Compound, Space group, System, Method, Remark, Result
the reaction Ti(C6H6)2* → Ti(C6H6)* + C6H6* on Si-terminated C54-TiSi2(111) precovered with 7.7 CH3 per nm², -, 1.82 nm² cell, optB88-vdW//rev-vdW-DF2, the same calculation in rev-vdW-DF2 missed its lab check on clean surfaces' barriers; the surface itself rearranges; it binds differently on the clean surface; the clean surface's value is doubtful, "ΔΔE_TS (covered − clean, each vs. gas phase) 1.49 eV"
MgO, Fm-3m, "F on O's site next to Sc on Mg's site, charge +1, spin 1/2, about C2v symmetry, nucleus: Sc with 5 O at 2.12 to 2.20 Å and 1 F at 2.26 Å, part of the defect and with the most spin", PBEsol on HSE06 geometries, "not checked against measurements; the sign means little, as η is near 1", eQV_zz/h at the ⁴⁵Sc nucleus -16.9 MHz
transition state of the gas-phase ligand metathesis of MoI4 with Zn(C2H5)2 yielding Mo(C2H5)I3 and Zn(C2H5)I, -, on the triplet surface, ωB97X-D3(BJ), -, net spin population (α − β) on the first reactant moiety 1.91
amorphous HfO2 on an amorphous InGaZn4O7 substrate, -, "O atom (bonded to 1 H at 0.98 Å, 2 Zn at 1.96 to 2.05 Å and 1 Hf at 2.31 Å; bonded to the added H; 0.8 Å into the amorphous InGaZn4O7 from the interface) at an O vacancy with added 2 H (charge +4; 0.5 Å into the amorphous InGaZn4O7 from the interface) in a stack", PBEsol ΔSCF on HSE06 geometries, atoms' shifts narrowly missed their lab check; one small model of the interface; includes a wider rearrangement of the stack; an unsure alignment; atoms move off their sites; the passivant doesn't stay bonded at the defect; the defect has rebonded away from its first site, "E_B − ⟨E_B⟩ for O 1s (average taken inside the amorphous InGaZn4O7 without the defect) 1.98 eV; initial-state component of the O 1s binding-energy shift, referenced to the average peak position inside the pristine a-InGaZn4O7 1.21 eV; core-hole screening part of the oxygen 1s XPS peak shift from the mean position inside the defect-free amorphous InGaZn4O7 layer 0.77 eV"
polar orthorhombic (Pca21) HfO2 with Si on 3.12% of the cation sites and Sn on 3.12% of the cation sites, -, "stress-free, one quasi-random Hf30SiSnO64 cell, lowest unconstrained path found for polarization reversal in 32 formula units", r2SCAN meta-GGA, not checked against measurements, polarization reversal barrier 33.6 meV per formula unit
hydroxylated α-Al2O3(0001) surface with 15.3 bridging OH groups per nm², -, "O atom (in a molecule with no bond to the surface; bonded to C; accepting 2 H bonds from O) of intact adsorbed benzaldehyde, areal coverage of 0.73 per square nanometer", r²SCAN ΔSCF on r²SCAN+rVV10 geometries, not checked against measurements, initial-state part of the O 1s shift (relative to O bonded to C in gaseous benzaldehyde) 0.01 eV
Zn–S bond cleavage in Zn(OH)(H2O)2-SH (a cluster model of ZnS) by H3PO4 in aqueous solution, -, "3 extra explicit H2O, [etchant] = 1 M, incoming ligand coordinates to the metal first", ωB97M-V/SMD//B3LYP-D4, this method missed its lab check; includes the metal's uptake of water; the metal may hold too few waters, "Gibbs energy change ΔG for forming the prereaction complex from the separated reactants at 25 °C -36.5 kJ mol⁻¹; Gibbs free energy of the first transition state (Zn-O bond formation) relative to the separated reactants at 25 °C -24.4 kJ mol⁻¹; Gibbs free energy change from the separated reactants to the bond-intact intermediate bearing a new non-water ligand on the metal center at 25 °C -55.7 kJ mol⁻¹; G_rel(TS2) at 25 °C (Zn–S bond rupture, isolated reactants = 0) -0.2 kJ mol⁻¹; relative Gibbs energy of the post-reaction complex (25 °C, separated reactants as zero) -14.8 kJ mol⁻¹"
"trimethylsilylated α-cristobalite SiO2(101) (2.4 OSiMe3/nm², 2.4 OH/nm²)", -, "B atom (bonded to 3 H, and to O of the surface) of intact adsorbed BH3, areal coverage of 0.61 per square nanometer", r²SCAN ΔSCF on r²SCAN+rVV10 geometries, "not checked against measurements; one of several forms of this termination; at best metastable, as a reacted form is lower", boron 1s core-electron binding energy shift (ΔCEBE) from B bonded to 3 H in gaseous BH3 -3.83 eV; ΔBE_initial(B 1s) vs. B bonded to 3 H in BH3(g) -1.61 eV; core-hole screening part of the B 1s CLS relative to B coordinated to 3 H in an isolated BH3 molecule -2.22 eV
"(0001) face of hexagonal-phase La2O3 after hydroxylation, with OH at an areal density of 10.0 nm⁻²", -, "O atom (in CHO2; bonded to C, and to La of the surface; accepting 3 H bonds from O) of reacted HCOOH (split into CHO2 (on La) and H (on O)), areal coverage of 0.83 per square nanometer", PBEsol ΔSCF on r²SCAN+rVV10 geometries, "its lab check passed, but had no case like this; one of several forms of this termination; the surface is metastable, as it has a lower form; the substrate's O line converged slowly; other products may be lower; a little less sure, as it converged slowly", O 1s binding energy shift relative to the substrate peak 2.95 eV
amorphous Ga-Zn mixed oxide with a molar Ga-to-Zn ratio of 1:1, -, "Ga atom (bonded to 4 O; 3.61 Å from the defect) at an O vacancy holding one H (charge +1; as H on metal; the missing O was bonded to 2 Ga and 1 Zn; nearest metals Zn at 1.9 Å, Ga at 2.0 Å, Ga at 3.1 Å, Zn at 3.3 Å and Zn at 3.5 Å)", HSE06 on r²SCAN geometries, "such values missed their lab check; a learned potential made the glass; the sign means little, as η is near 1", C_Q(⁷¹Ga) 12.8 MHz
the gas-phase protolysis PtH(CH3)(cod) + H2 → PtH2(cod) + CH4, -, "cod: 1,5-cyclooctadiene", transition-state theory with Eckart tunneling on r²SCAN-D4//ωB97X-D3(BJ), the same calculation in ωB97M-V missed its lab check on rates, log10 k_HPL at 100 °C (k in cm³/molecule/s) -25.7; log10 k_HPL at 200 °C (k in cm³/molecule/s) -22.9; log10 k_HPL at 300 °C (k in cm³/molecule/s) -21.1; log10 k_HPL at 400 °C (k in cm³/molecule/s) -19.8
gaseous NbCl5(py), -, name: pentachloro(pyridine)niobium, ωB97M-V//ωB97X-D3(BJ), -, Nb 4d weight in the excess-electron MO of the relaxed anion 69 %; Cl 3p weight in the excess-electron MO of the relaxed anion 24 %; fraction of the excess-electron orbital not spanned by the occupied free-atom shells at the anion equilibrium geometry 6 %; RMS radius of the excess-electron orbital in the relaxed anion 1.7 Å